BLYP run on TiGeSi (Fdd2) finished: density of states within about 0.4 eV of the Fermi level = 0.381 states/eV per atom
MS2 run on NbW2CN2 (P3m1), neutral tungsten vacancy (next to 3 C and 3 N), 24-atom host supercell finished: density of states within about 0.4 eV of the Fermi level = 0.301 states/eV per atom
DFT-PBE run on Hf2CO (R-3m) finished: density of states within about 0.4 eV of the Fermi level = 0.275 states/eV per atom
DFT-PBEsol run on InBi (Immm) finished: density of states within about 0.4 eV of the Fermi level = 0.480 states/eV per atom
DFT-r2SCAN run on WGeSi (I4mm), silicon-site gallium, on 1 of 9 sublattice sites finished: density of states within about 0.4 eV of the Fermi level = 0.194 states/eV per atom
DFT-PBEsol run on shandite-type Ni3Sn2S2 (R-3m), Ti substituting for Sn (8-fold site), 1 in 8 finished: density of states within about 0.4 eV of the Fermi level = 0.569 states/eV per atom
DFT (LDA) run on ScOs2 (P63/mmc) finished: density of states within about 0.4 eV of the Fermi level = 0.907 states/eV per atom
TPSS run on ordered Ta0.5Nb0.5C (Pm) (remark: doubtful: the cells may differ in a second way, such as a distortion that only some of them made, so their differences needn't come from the stated change) finished: density of states within about 0.4 eV of the Fermi level = 0.476 states/eV per atom
DFT-PBEsol run on Ni2PAsS2 (P21) finished: density of states within about 0.4 eV of the Fermi level = 0.510 states/eV per atom
AM05 run on GeSiCSn (P3m1) finished: density of states within about 0.4 eV of the Fermi level = 0.089 states/eV per atom
DFT (LDA) run on RuCuAl2 (Cmme), copper-site palladium, on 1 of 8 sublattice sites finished: density of states within about 0.4 eV of the Fermi level = 0.480 states/eV per atom
DFT-PBE run on ZrCd2 (Fd-3m), Ag substituting for Cd, 1 in 16 (remark: doubtful) finished: density of states within about 0.4 eV of the Fermi level = 1.083 states/eV per atom
DFT (LDA) run on GaAlNAs (P3m1), -1% biaxial strain in the (0001) plane, indexed on the ordered cell finished: density of states within about 0.4 eV of the Fermi level = 0.138 states/eV per atom
DFT-PBE run on Mo6GaAl (Pm-3) finished: density of states within about 0.4 eV of the Fermi level = 0.437 states/eV per atom
DFT-PBE run on BaSrTa2O6 (P4/mmm), N substituting for O (site 1 of 3), 4.17% N finished: density of states within about 0.4 eV of the Fermi level = 0.239 states/eV per atom
PBE+D3(BJ) run on NbW2MoSe8 (Pmm2), tungsten-site iron (site 2 of 2), on 1 of 4 sublattice sites (remark: doubtful) finished: density of states within about 0.4 eV of the Fermi level = 0.122 states/eV per atom
DFT-r2SCAN run on orthorhombic MoGe2 finished: density of states within about 0.4 eV of the Fermi level = 0.119 states/eV per atom
DFT-PBE run on Mg2AsH (P4/mmm), neutral interstitial hydrogen, 32-atom host supercell (remark: doubtful) finished: density of states within about 0.4 eV of the Fermi level = 0.135 states/eV per atom
PBEsol+D3(BJ) run on Li2GaPTe (P4/mmm) finished: density of states within about 0.4 eV of the Fermi level = 0.242 states/eV per atom
DFT-PBE run on PdPtTe2 (P-3m1), neutral tellurium-on-platinum antisite defect, 36-atom host supercell finished: density of states within about 0.4 eV of the Fermi level = 0.493 states/eV per atom
optB88-vdW run on HfAl3 (C2/m), neutral hafnium vacancy, 32-atom host supercell finished: density of states within about 0.4 eV of the Fermi level = 0.300 states/eV per atom
DFT-r2SCAN run on NbW2Mo (Pmmm), niobium-site tantalum, dopant: Ta, 12.5% finished: density of states within about 0.4 eV of the Fermi level = 0.434 states/eV per atom
PBE+D3(BJ) run on WVS2Se2 (P3m1), tungsten-site niobium, on 1 of 4 sublattice sites finished: density of states within about 0.4 eV of the Fermi level = 0.419 states/eV per atom, spin polarisation near the Fermi level = -17.75 %, net spin moment of the cell = 3.175 μB, largest spin moment on one atom = 0.673 μB
PBE+D3 run on CsAgF3 perovskite (I4/mcm), Cl substituting for F (6-fold site), 4.17% Cl finished: density of states within about 0.4 eV of the Fermi level = 0.249 states/eV per atom